Computed values

Calculations on a (11-20)-oriented surface of rhombohedral PdNi3 (R-3m) (7.7 Å film) with HSE06 yield a magnetization M of 0.7 μB/atom.
With EV93, we obtain for the (001) surface of Fe2Co3Pt4 (C2/m) (22.5 Å film) a magnetization M of 1.4 μB/atom.
With vdW-DF-cx, we obtain for a (100)-oriented surface of monoclinic Cr3Rh7 (C2/m) (13.2 Å film) (remark: not the ground state) a magnetization M of 0.5 μB/atom.
Calculations on a (001)-oriented surface of tetragonal ErCrO4 (I41/a) (5.6 Å film) with HSE06 yield a magnetization M of 0.7 μB/atom.
Calculations on the (10-11) surface of W6Fe7 (R-3m) (4.0 Å film) with PBEsol+SOC yield a magnetization M of 1.0 μB/atom.
Calculations on a (11-20)-oriented surface of hexagonal MnSe (manganese selenide) (P63/mmc) (3.8 Å film) with PBEsol (remark: not the ground state) yield a magnetization M of 2.1 μB/atom.
Calculations on a (10-10)-oriented surface of hexagonal IrCo5 (P-62m) (15.1 Å film) with PBEsol yield a magnetization M of 1.5 μB/atom.
Calculations on a (10-10)-oriented surface of trigonal TaCrN (P31m) (4.4 Å film) with HSE06 yield a magnetization M of 0.9 μB/atom.
With optPBE-vdW, we obtain for the (0001) surface of Ba3MnN3 (P63/m) (10.9 Å film) a magnetization M of 0.1 μB/atom.
Calculations on a (001)-oriented surface of orthorhombic Pt6Ni5P (Immm) (11.5 Å film) with HSE12s yield a magnetization M of 0.7 μB/atom.
Calculations on the (010) surface of MgNi5 (Cmmm) (10.7 Å film) with r2SCAN yield a magnetization M of 0.5 μB/atom.
With HSE12s, we obtain for the (110) surface of ZrCo2Al (Fm-3m) (10.6 Å film) a magnetization M of 0.6 μB/atom.
With HSE06, we obtain for the (010) surface of Fe2P2O7 (P21/c) (4.9 Å film) a magnetization M of 0.7 μB/atom.
With v2-sregTM, we obtain for a (110)-oriented surface of tetragonal CrRh (P4/mmm) (7.4 Å film) a magnetization M of 1.6 μB/atom.
Calculations on a (10-10)-oriented slab of CsVMo2O8 (about 15 Å thick, with Cr for the outermost Mo) with PBEsol yield a magnetization M of 0.2 μB/atom.
Calculations on a (100)-oriented slab of TiNb2Ga2 (about 14 Å thick (on the ordered crystal's own axes), with In for the outermost Ga) with r2SCAN yield a magnetization M of 0.2 μB/atom.